DFT (r2SCAN) run on MnNi (space group Pnma, no. 62) finished: magnetization M = 0.0 Bohr magnetons per atom
DFT (r2SCAN) run on Y2Ge2SCl (space group P4/nmm, no. 129) finished: magnetization M = 0.0 Bohr magnetons per atom
DFT (r2SCAN) run on LiHf2ZrS6 (space group P-31m, no. 162) finished: magnetization M = 0.0 Bohr magnetons per atom
DFT (r2SCAN) run on K7Zn4InSe8 (space group Pm, no. 6) finished: magnetization M = 0.0 Bohr magnetons per atom
r2SCANh run on BaSn3O4 (space group P-62c) finished: magnetization M = 0.0 Bohr magnetons per atom
DFT (r2SCAN) run on KHf7NbC2N8 (space group Pm, no. 6) finished: magnetization M = 0.0 Bohr magnetons per atom
hybrid DFT (HSE06) run on InAlO3 (space group C2/m, no. 12) finished: magnetization M = 0.0 Bohr magnetons per atom
r2SCAN+rVV10 run on Be4TeSe3 (space group Pmn21, no. 31) finished: magnetization M = 0.0 Bohr magnetons per atom
DFT (r2SCAN) run on KAl7Si2F30 (space group C2/c, no. 15) finished: magnetization M = 0.0 Bohr magnetons per atom
DFT (r2SCAN) run on K3La2V3O12 (space group Ia-3d, no. 230) finished: magnetization M = 0.0 Bohr magnetons per atom
DFT-PBEsol run on RbLa4InTe4 (space group P2/m) finished: magnetization M = 0.0 Bohr magnetons per atom
r2SCAN+rVV10 run on ZnBe3O4 (space group I-42m, no. 121) finished: magnetization M = 0.0 Bohr magnetons per atom
DFT (r2SCAN) run on AgPtO3 (space group C2/m) (remark: the magnetic order is undecided) finished: magnetization M = 0.0 Bohr magnetons per atom
DFT (r2SCAN) run on Ni16Ge15Bi (space group Pm, no. 6) finished: magnetization M = 0.0 Bohr magnetons per atom
DFT (r2SCAN) run on Sc5Ti4N7 (space group R-3m) finished: magnetization M = 0.0 Bohr magnetons per atom
DFT (r2SCAN) run on Ca4Lu2O7 (space group P-1) finished: magnetization M = 0.0 Bohr magnetons per atom
hybrid DFT (HSE06) run on GeSi11As (space group Cm, no. 8) finished: magnetization M = 0.0 Bohr magnetons per atom
DFT (r2SCAN) run on HfTaAuN (space group P-3m1, no. 164) finished: magnetization M = 0.0 Bohr magnetons per atom
r2SCAN+rVV10 run on ThHf2S6 (space group P-31m, no. 162) finished: magnetization M = 0.0 Bohr magnetons per atom
DFT (r2SCAN) run on Mg3Ni2 (space group P42/mnm) finished: magnetization M = 0.0 Bohr magnetons per atom
DFT (r2SCAN) run on MnCo4Al5 (space group P4/m, no. 83) (remark: the magnetic order is undecided) finished: magnetization M = 0.1 Bohr magnetons per atom
r2SCAN+rVV10 run on CsV3O8 (space group P21/m) finished: magnetization M = 0.0 Bohr magnetons per atom
DFT (r2SCAN) run on BaSiN2 (space group Cmce, no. 64) finished: magnetization M = 0.0 Bohr magnetons per atom
r2SCANh run on TlCu18In8Ga9O36 (space group P-3m1, no. 164) finished: magnetization M = 0.0 Bohr magnetons per atom